hexagonal Sn2CoZr6 (space group P-62m, no. 189)
functional: r2SCAN meta-GGA
real permittivity ε′ at 633 nm: 0.32
imaginary part of the dielectric function at 633 nm: 18

tetragonal Ni2CoTi (space group I4/mmm, no. 139)
functional: r2SCAN meta-GGA
plasma frequency: 4.16 eV
root-mean-square Fermi velocity: 4.66 ×10⁵ m/s
ρλ: 13.9 ×10⁻¹⁶ Ω m²
lowest plasma frequency ωp: 3.99 eV
maximum Drude plasma frequency: 4.50 eV
best-axis ρλ: 11.5 ×10⁻¹⁶ Ω m²

orthorhombic AuNi3Zr8 (space group C222, no. 21)
functional: r2SCAN meta-GGA
N(EF) including spin-orbit coupling: 0.93 per eV per atom

pyrochlore Gd2Pb2O7
functional: r2SCAN meta-GGA
number of electrons in occupied 4f states per Gd atom: 7.1
barycentre of the filled part of the Gd 4f band referenced to the valence band edge Ev: -2.73 eV
number of electrons in occupied 2p states per O atom: 4.9
barycentre of the filled part of the O 2p band referenced to the valence band edge Ev: -2.05 eV

cubic Cs2PCl6 (space group Fm-3m, no. 225)
functional: r2SCAN+rVV10
net spin moment: 0.00 μB/atom

orthorhombic RhPt2S4 (space group Imma, no. 74)
functional: r2SCAN meta-GGA
zz component of the Rh electric-field-gradient tensor in its principal axis system: -4.41 ×10²¹ V/m²
(Vxx − Vyy)/Vzz at the Rh site: 0.16

La6Si2AsTe3 (space group C2/m)
functional: r2SCAN+rVV10
bulk modulus: 61 GPa

orthorhombic OsNpCsO6 (space group Imma, no. 74), Np-237 Mossbauer data
functional: r2SCAN meta-GGA
δIS (Np, rel. to NpAl2): -57 mm/s